Within r2SCAN, Ba4SrIr in C2/c is found to have an average atomic basin volume of barium from Bader analysis of 47.3 Å³, an average atomic basin volume of strontium from Bader analysis of 82.0 Å³ and an average atomic basin volume of iridium from Bader analysis of 47.6 Å³.
Within r2SCAN, HfRhSi2 in Cmcm, No. 63 is found to have an average atomic basin volume of hafnium from Bader analysis of 14.1 Å³, an average atomic basin volume of rhodium from Bader analysis of 20.6 Å³ and an average atomic basin volume of silicon from Bader analysis of 14.0 Å³.
Within r²SCAN+rVV10, C2H5KN3O4PS in P-1 is found to have an average atomic basin volume of sulfur from Bader analysis of 37.3 Å³.
HfPd2Te3 in P21/m, No. 11 was studied in r²SCAN+rVV10, where its average atomic basin volume of palladium from Bader analysis equals 19.3 Å³, its average atomic basin volume of hafnium from Bader analysis equals 14.2 Å³ and its average atomic basin volume of tellurium from Bader analysis equals 33.4 Å³.
Br8Pb2TlY in P2/m, No. 10 was studied in r²SCAN+rVV10, where its average atomic basin volume of thallium from Bader analysis equals 31.7 Å³, its average atomic basin volume of lead from Bader analysis equals 26.0 Å³, its average atomic basin volume of yttrium from Bader analysis equals 14.9 Å³ and its average atomic basin volume of bromine from Bader analysis equals 40.5 Å³.
Cl6KMgSc in P-31c, No. 163 was studied in r²SCAN+rVV10, where its average atomic basin volume of potassium from Bader analysis equals 21.6 Å³, its average atomic basin volume of magnesium from Bader analysis equals 5.5 Å³, its average atomic basin volume of scandium from Bader analysis equals 9.6 Å³ and its average atomic basin volume of chlorine from Bader analysis equals 33.6 Å³.
Ga3MgSn4Sr2 in P-4m2, No. 115 was studied in r2SCAN, where its average atomic basin volume of strontium from Bader analysis equals 22.1 Å³, its average atomic basin volume of magnesium from Bader analysis equals 8.6 Å³, its average atomic basin volume of gallium from Bader analysis equals 23.4 Å³ and its average atomic basin volume of tin from Bader analysis equals 36.3 Å³.
Cs3PuBr6 in P21/c was studied in r²SCAN+U, where its average atomic basin volume of cesium from Bader analysis equals 41.3 Å³, its average atomic basin volume of plutonium from Bader analysis equals 21.5 Å³ and its average atomic basin volume of bromine from Bader analysis equals 45.8 Å³.